DFT results

compound & space group & system & functional & bulk modulus [GPa] & expt. \\
\hline
rhombohedral Ag$_{2}$InSb & R$\bar{3}$m, #166 & - & GGA-PBEsol & 71 & - \\
tetragonal Cu$_{4}$Zr$_{6}$TiSc & I4mm, #107 & - & GGA-PBEsol & 114 & - \\
monoclinic Pd$_{2}$Rb$_{4}$As$_{3}$P & Pm, #6 & - & MACE-MPA-0 (machine-learned potential) & 23 & - \\
rhombohedral SnCaSe$_{2}$ & R$\bar{3}$m, #166 & - & PET-OMAD-S (machine-learned potential) & 51 & - \\
NbPd2Al & P4/mmm & - & LDA & 209 & - \\
trigonal Sn$_{2}$TeS$_{6}$ & P$\bar{3}$1m, #162 & - & rVV10 & 34 & - \\
monoclinic Ba$_{2}$SiSe$_{5}$ & Cm, #8 & - & GGA-PBEsol & 31 & - \\
orthorhombic Cd$_{3}$BeTe$_{2}$Se$_{2}$ & Cmm2, #35 & - & MACE-MPA-0+D3(BJ) (machine-learned potential) & 49 & - \\
Ti3CoIr2Al6 & Cmmm & - & PET-OMat-S (machine-learned potential) & 138 & - \\
Zr2AgAl & P4/mmm & - & PET-OMAD-S (machine-learned potential) & 101 & - \\
tetragonal Cu$_{6}$PdRh & P4/mmm, #123 & - & PET-OMat-S (machine-learned potential) & 158 & - \\
triclinic VRbOBrCl$_{3}$ & P1, #1 & - & GGA-PBEsol & 8 & - \\
cubic InCuY$_{2}$ & Fm$\bar{3}$m, #225 & - & HISS & 67 & - \\
orthorhombic AlZnZr$_{2}$ & Pmmm, #47 & - & SevenNet-0 (machine-learned potential) & 95 & - \\
BeHg2Te3 & Cmc21 & - & PET-OMat-S+D3(BJ) (machine-learned potential) & 46 & - \\
tetragonal Hf$_{4}$ScN$_{4}$ & I4/m, #87 & - & PET-OMat-S (machine-learned potential) & 198 & - \\
hexagonal V$_{3}$C$_{2}$Si & P6$_{3}$/mmc, #194 & - & PET-MAD-S 1.6 (machine-learned potential) & 213 & - \\
Y4AlGaN6 & C2/m & - & PET-OMat-S (machine-learned potential) & 159 & - \\
MgScTiCSn & Pmmm & - & HSE & 114 & - \\
hexagonal PdHfSi & P$\bar{6}$2m, #189 & - & r²SCAN & 180 & - \\
trigonal Zn$_{4}$Mg$_{2}$S$_{5}$Se & P3m1, #156 & - & MACE-MPA-0 (machine-learned potential) & 62 & - \\
orthorhombic InAl$_{3}$Ta$_{2}$ & Fmmm, #69 & - & HSE & 102 & - \\
modified-fluorite ruthenium(IV) oxide & - & - & PET-OMAD-S (machine-learned potential) & 295 & bulk modulus = 399 GPa (cubic Pa-3) \\
orthorhombic Al$_{3}$Ga$_{2}$As$_{5}$ & Imm2, #44 & - & r²SCAN & 75 & - \\
monoclinic Al$_{5}$Ni & C2/m, #12 & - & r²SCAN & 114 & - \\
ZrN & P63/mmc & - & r²SCAN & 259 & ZrN (Fm-3m): bulk modulus = 248 GPa \\
hexagonal Sc$_{2}$Te & P6$_{3}$mc, #186 & - & MACE-MPA-0 (machine-learned potential) & 45 & - \\
rhombohedral HfHgI$_{6}$ & R$\bar{3}$, #148 & - & LDA & 33 & - \\
cubic perovskite BaNbO3 & Pm-3m & at 15 GPa & PET-OMAD-S (machine-learned potential) & 245 & - \\
rhombohedral YCsSSe & R3m, #160 & - & PET-OMAD-S (machine-learned potential) & 41 & - \\
tetragonal Sn$_{2}$AlIn & P4/mmm, #123 & - & GGA-PBEsol & 51 & - \\
Ti4ZnC2Sb & P-6m2 & - & GGA-PBEsol & 138 & - \\